Simulation summary

* (V_O + H) near the interface of GaN(0001) with overlying Al$_{2}$O$_{3}$, 1.1 Å deep in a-Al$_{2}$O$_{3}$ on Ga-face GaN (0001), interface 1: HISS (remark: one site in one model; a metastable level in HSE06; the passivant doesn't stay bonded at the defect; includes a wider rearrangement of the stack; the same calculation in HSE06 missed its lab check) E(+3/+2) − E$_{V}$, with E$_{V}$ of GaN 2.79 eV, E(+2/+1) − E$_{V}$, with E$_{V}$ of GaN 0.66 eV